DFT results

* TiSnS3Se (space group P3m1), V substituting for Sn, 1 in 4: LDA+U (remark: doubtful: the moment doesn't fit the electron count, so bands are partly filled on this k-mesh) net spin moment of the cell 1.554 μB, largest spin moment on one atom 1.662 μB
* Sn₃GeS₈ (space group P2/m, no. 10): r2SCAN+D3(BJ) mean electron effective mass 0.57 electron masses
* Heusler TiCo2Mn (space group Fm-3m), (110) surface, 4.1 Å film: r²SCAN (remark: doubtful) density of states within about 0.2 eV of the Fermi level 0.931 states/eV per atom, spin polarisation near the Fermi level -48.38 %, largest spin moment on one atom 3.633 μB
* SnCoO₃ (space group R3̄, no. 148): GGA-PBEsol net magnetic moment 0.60 μB per atom
* ScCl₃ (space group R3̄, no. 148): HSE theoretical smallest direct gap 5.396 eV
* (001)-oriented B31 NiSi surface, 11.3 Å film: r²SCAN work function 4.50 eV [observed: NiSi (Pnma): work function 4.82 eV]
* (101̄0)-oriented Ti₂CN surface (space group R3̄m, no. 166), 3.5 Å film: GGA-PBE surface energy 2.66 J/m²
* Ni2CuTe4 (space group Fd-3m): GGA-PBEsol (remark: doubtful) formation energy -0.14 eV per atom